* the gas-phase reaction ZrCp2(OiPr)2 → ZrCp2(OiPr) + OiPr: PBE0-D3(BJ) (remark: not checked against measurements) BDE_298 383.3 kJ/mol, reaction entropy at a temperature of 298 K and a pressure of 1 bar 210 J/(mol K)
* the gas-phase reaction PdCl → Pd + Cl: ωB97M(2)//PBE0-D3(BJ) (remark: not checked against measurements) BDE_298 274.2 kJ/mol
* the gas-phase reaction SnH2(thf) → SnH2 + THF, thf: tetrahydrofuran: CCSD(T)//PBE0-D3(BJ) (remark: not checked against measurements) BDE_298 70.5 kJ/mol
* gas-phase reaction AsH2(SiH3) → AsH2 + SiH3: ωB97M-V//PBE0-D3(BJ) in PySCF BDE_298 275.5 kJ/mol
* gas-phase reaction MgCp(SMe) → MgCp + SMe: ωB97M-V//PBE0-D3(BJ) (remark: not checked against measurements) BDE_298 324.4 kJ/mol, Gibbs free energy change of the reaction at 298 K and 1 bar 285 kJ/mol, Gibbs free energy change of the reaction at 500 K and 1 bar 254 kJ/mol, Gibbs free energy change of the reaction at 700 K and 1 bar 224 kJ/mol
* gas-phase reaction AsMe2(OMe) → AsMe2 + OMe: r2SCAN-D4//PBE0-D3(BJ) (remark: not checked against measurements) BDE_298 276.3 kJ/mol
* gas-phase reaction InH2I → InH2 + I: CCSD(T)//PBE0-D3(BJ) (remark: not checked against measurements) BDE_298 298.1 kJ/mol
* gas-phase reaction Ru(CO)4(thf) → Ru(CO)4 + THF, thf: tetrahydrofuran: PBE0-D3(BJ) (remark: this method missed its lab check) BDE_298 60.2 kJ/mol, reaction entropy at a temperature of 298 K and a pressure of 1 bar 167 J/(mol K)
* gas-phase reaction InHMe2 → InMe2 + H: PBE0-D3(BJ) (remark: not checked against measurements) BDE_298 285.1 kJ/mol, reaction entropy at a temperature of 298 K and a pressure of 1 bar 117 J/(mol K)
* gas-phase reaction GaMe3(PMe3) → GaMe3 + PMe3: r2SCAN-D4//PBE0-D3(BJ) (remark: this method missed its lab check) BDE_298 77.7 kJ/mol
* gas-phase reaction TiCl4(PH3) → TiCl4 + PH3: ωB97M(2)//PBE0-D3(BJ) (remark: not checked against measurements) BDE_298 16.6 kJ/mol
* gas-phase reaction TiCl3I → TiCl2I + Cl: ωB97M(2)//PBE0-D3(BJ) BDE_298 382.8 kJ/mol